Simulation summary

| Formula | Space group | System | Theory | Remark | Result |
|---|---|---|---|---|---|
| β-Ga2O3 | C2/m | Li on Ga's site next to S on O's site, charge +2, on the Ga site with 6 O at 1.94 to 2.07 Å and the O site with 4 Ga at 1.87 to 2.07 Å | r2SCAN | such values missed their lab check, which had only other elements | initial-state Ga 2p binding-energy shift from the perfect crystal (one atom 2.8 Å from the defect's centre) 0.99 eV; initial-state Ga 2p binding-energy shift from the perfect crystal (one atom 2.9 Å from the defect's centre) 0.99 eV; initial-state Ga 2p binding-energy shift from the perfect crystal (one atom 3.1 Å from the defect's centre) 0.99 eV; initial-state Ga 2p binding-energy shift from the perfect crystal (mean over 2 atoms 3.6 Å from the defect's centre) 0.61 eV; initial-state Ga 2p binding-energy shift from the perfect crystal (one atom 3.7 Å from the defect's centre) 1.04 eV; initial-state Ga 2p binding-energy shift from the perfect crystal (one atom 3.8 Å from the defect's centre) 1.03 eV |
| SiO$_{2}$ on (001) silicon | - | Si dangling bond (backed by three Si, a model of the Pb1 centre) near the interface, 0.6 Å into the Si from interface 2, total charge -1, reaction: Si-H → bare Si + H in a nearby bond | HSE06 | one path at one site in one model; more than one step, with one saddle converged; this method missed its lab check | energy of the transition state relative to the neutral passivated site alone and an electron at the conduction edge of Si 2.87 eV |
| HCHO* → CH$_{2}$* + O* on EtCp-precovered Mo(110) (2.3 EtCp/nm²) | - | in-plane cell area 1.75 nm² | RPBE//rev-vdW-DF2 | - | activation barrier from the adsorbed reactant 0.50 eV; reverse activation barrier from the separately adsorbed products 1.63 eV |
| zinc-blende GaAs | - | Na replacing Ga (Na$_{\mathrm{Ga}}$), charge -1, spin 1/2, about C3v symmetry, nucleus: Ga with 4 As at 2.44 to 2.46 Å, 2.44 Å from the atom with the most spin, mean of 3 alike | HSE06 | - | net spin on the atom (in its Voronoi cell) -0.001 electrons; net s spin on the atom (in its PAW sphere) -0.004 electrons; net p spin on the atom (in its PAW sphere) -0.011 electrons; net d spin on the atom (in its PAW sphere) 0.010 electrons |
| clean Co(0001) | - | surface Co atom (bonded to 9 Co, and to Cl and Ti of the adsorbate; 0.2 Å above the adsorbate-free surface's top heavy atom) beside the adsorbed product of the step TiCl4 → TiCl3* + Cl*, coverage 1.19 × 10¹⁴ cm⁻² | r2SCAN ΔSCF on r2SCAN+rVV10 geometries | its lab check passed, but had no case like this; the product may have lower forms; about the mean of a spin-split line | core-level Co 2p3/2 binding-energy shift (relative to the substrate's own line) -0.12 eV; initial-state part of the Co 2p3/2 shift (relative to the substrate's own line) -0.17 eV; final-state (screening) part of the Co 2p3/2 shift (relative to the substrate's own line) 0.05 eV |
| ceria (CeO2) | Fm-3m | vanadium (V, which isn't a vacancy) on Ce's site, with the pure elements as reservoirs | r2SCAN with HSE06 band edges | not checked against measurements | formation energy with Fermi level in mid gap 4.07 eV; most stable charge with Fermi level in mid gap 1 e |
| orthorhombic iridium silicide (IrSi) | Pnma | isolated 1.88 nm thick (001) slab, 24 atomic planes, both surfaces ending in Si 0.89 Å above the adjacent Ir plane as cut | RPBE on rescaled r2SCAN geometries | not checked against measurements | excess energy over the bulk crystal (0 K) 0.189 eV/atom; excess energy per nominal surface area (0 K) 1.98 J/m² |
| amorphous oxide with a metal composition of In:Ga:Zn = 2:3:1 | - | O atom (of a hydroxyl; neighbours Ga at 2.03 Å (which has 5 O), Ga at 2.05 Å (6 O), Ga at 2.28 Å (6 O); H at 0.978 Å; 0.98 Å from the defect) at interstitial H (charge +1; as a hydroxyl; nearest metals Ga at 2.4 Å, Ga at 2.5 Å, In at 2.7 Å, Ga at 2.9 Å and Ga at 3.0 Å), 1 eV broadening, energies calibrated against the measured ZnO peak | r2SCAN with half a core hole | such values missed their lab check; a learned potential made the glass | onset of the O K-edge absorption (where the cross-section reaches 0.25 Mb) 535.07 eV; centroid of the O K-edge absorption (over 528 to 548 eV) 540.37 eV; peak energy of the O K-edge absorption (1st of 2 peaks) 536.9 eV; peak energy of the O K-edge absorption (2nd of 2 peaks) 540.9 eV |
| ZrSiO4 | I41/amd | P on Si's site next to a vacancy of Si, charge 0, spin 1/2, about Cs symmetry, nucleus: P with 4 O at 1.53 to 1.55 Å, part of the defect, 3.4 Å from the atom with the most spin | HSE06 | - | net spin on the atom (in its Voronoi cell) 0.000 electrons |
| amorphous Ga-Zn oxide (Ga:Zn = 1:2) | - | Ga atom (bonded to 4 O; 2.51 Å from the defect) at interstitial H (charge -1; as a hydroxyl; nearest metals Ga at 2.3 Å, Ga at 2.5 Å, Ga at 2.5 Å, Zn at 3.0 Å and Zn at 3.5 Å) | LAK on r2SCAN geometries | such values missed their lab check; a learned potential made the glass; metals trap two of the electrons, and in HSE06 such forms are almost never as stable as charge +1 | quadrupole coupling C_Q of ⁷¹Ga 11.2 MHz |
| bare AlN(10-10) surface | - | C atom (bonded to H and 2 C, and to N of the surface) of intact adsorbed Ru(EtCp)2, coverage 0.59 × 10¹⁴ cm⁻² | PBEsol ΔSCF on r2SCAN+rVV10 geometries | not checked against measurements; partly dissociated, with a bond stretched by over 18% | core-level C 1s binding-energy shift (relative to C bonded to H, 2 C and Ru in gaseous Ru(EtCp)2, 1.43, 1.43 and 2.18 Å from its heavy neighbours) 0.79 eV |
| single Ir adatom on the fcc Ir (210) surface | - | larger periodic cell containing 180 sites, ideal bulk-truncated surface | PBEsol | the same calculation in r2SCAN missed its lab check; this ideal face wouldn't be stable in equilibrium | migration barrier (along [001]) 1.62 eV; migration barrier (across [001]) 1.86 eV |